Task: estimate the HSE06+D3(BJ) result for C9H4Cl3IO [P-1] (at 6 GPa).
Answer: computed energy band gap 3.90 eV